DFT results

PET-OMat, on slabs that it relaxed and DFT didn't predicts that Pb2O(SO4) [C2/m] has a mean surface energy γ of the equilibrium morphology, with slab geometries optimised by an ML potential alone of 0.25 J m⁻², a fraction of the equilibrium crystal shape covered by its dominant {hkl} family, from slabs relaxed only with a machine-learning potential of 34 %, a flatness of the equilibrium crystal shape from slabs relaxed only with a machine-learned interatomic potential of 1.23, a Wulff shape elongation (slabs relaxed with an MLIP only) of 1.11 and a sphericity Ψ of the Wulff construction from MLIP-relaxed slabs without DFT relaxation of 0.90.

HSE06 predicts that Li3AlS3 [C2/c] has a calculated Eg^dir of 5.26 eV.

PBE predicts that the (10-10) face of NiAs-type ScTe has a surface energy per unit area of 0.57 J m⁻².

PET-MAD, on a structure that it relaxed and DFT didn't gives the (112) face of OsRh6Ir4 [C2/m] a nitrogen adatom adsorption energy Ead predicted by an ML potential on its own relaxed structure of -0.85 eV, an oxygen adatom adsorption energy Ead predicted by an ML potential on its own relaxed structure of 0.00 eV and a MLIP adsorption energy difference (N minus O) at MLIP-optimized geometries of -0.85 eV.

r²SCAN+rVV10 predicts that the (111) face of Th2BiSb3 [P-4m2] has a surface energy per unit area of 0.91 J m⁻².

r²SCAN predicts that BaMg2Pt2 [I4/mmm] has a volume of 22.7 Å3/atom.

r²SCAN predicts that Na3SiHS3 [R3m] has a volume of 21.6 Å3/atom.

r²SCAN gives BaLaAl4H [P3m1] a formation energy per atom of -0.42 eV per atom.

r²SCAN predicts that AcPdAlSi2 [I4mm] has a volume of 20.1 Å3/atom.

r²SCAN-D4 gives K-[Al]-CHA zeolite with 0 Ge a host–guest binding energy for N2 of 25.5 kJ/mol, a host–guest binding energy for CO2 of 42.9 kJ/mol and a pore limiting diameter of 3.3 angstrom.

r²SCAN predicts that SrAl2S4 [P4/nbm] has a formation energy per atom of -1.69 eV per atom.

r²SCAN+rVV10 gives YZrRh2 [Pm-3m] a formation energy per atom of -0.83 eV per atom.

rev-vdW-DF2 gives YOBr [P4/nmm] a net magnetic moment μ of 0.00 μB per atom.

HSE06 gives Pb2Al2O5 [C2] a formation energy per atom of -2.10 eV per atom.

r²SCAN predicts that ThCu2P2 [P4/nmm] has a formation energy per atom of -0.68 eV per atom.

r²SCAN gives SiC: 4H-SiC with 2 N and 1 O added, and 1 C and 1 Si removed, in charge state −1, structure 0ed1e1 an energy relative to the initial configuration of -3.93 eV.